Calculated properties

Hf2S6Sn in C2/m, #12, two-dimensional (2D) nanosheet, 2 layers by PW91 => electron effective mass 0.44 m0